Simulation summary

We ran PET-OMat-S (machine-learned potential) on SrCoRh4P2 (space group Immm) and found that its enthalpy of formation is -0.65 eV atom⁻¹.
We ran PBEsol on Ac2CrAlO6 (space group P4/mmm) (remark: not the ground state) and found that its enthalpy of formation is -3.10 eV atom⁻¹.